DFT results

Q: What does HSE06 give for Al₇AsSb₆ (I4̄m2)?
A: The K0 is 58 GPa.

Q: What does MACE-MPA-0 (machine-learned potential) give for Ag₃Cd₂SbO₆ (C2/m) (lattice fixed to that of Ag₃Cd₂BiO₆)?
A: The K0 is 75 GPa.

Q: What does SevenNet-l3i5 (machine-learned potential) give for Rb₂SnSe₂O₈ (R3̄m)?
A: The K0 is 33 GPa.

Task: estimate the PET-OMat-S (machine-learned potential) result for MnCo₃Ni₂ (Amm2).
Answer: K0 175 GPa

Task: estimate the LDA result for ordered ScTe₀.₅S₀.₅ (P4/mmm).
Answer: K0 91 GPa

Q: What does SevenNet-l3i5 (machine-learned potential) give for Cr₂Co₃ (I4/mmm)?
A: The K0 is 272 GPa.

Task: estimate the HSE06 result for Cd₃Zn₄Te₇ (Cm).
Answer: K0 44 GPa

Task: estimate the BEEF-vdW result for NbTiN (P4/nmm).
Answer: K0 195 GPa

Q: What does MACE-MPA-0 (machine-learned potential) give for LiNbRhTl (F-43m)?
A: The K0 is 157 GPa.

Task: estimate the EAM (force field) result for Pd₈CuAg (P4/m).
Answer: K0 180 GPa

Q: What does PET-OMat-S (machine-learned potential) give for CuPbH₆ (R3̄m)?
A: The K0 is 36 GPa.

Task: estimate the MACE-MPA-0 (machine-learned potential) result for Ti₃NbRu₃Co (P4mm).
Answer: K0 212 GPa